Computed values

* L12 Au3Cu, point defect Sb_Au, 1 of 24 replaced: DFT (PBEsol) (remark: doubtful) electronic DOS in a window of about ±0.4 eV centered on the Fermi energy 0.319 states/eV per atom
* (110) WSb2S surface in C2/m, thickness t = 9.4 Å: r2SCAN+SOC (remark: doubtful: it includes the strain energy of another functional's geometry) specific surface energy 0.88 J/m^2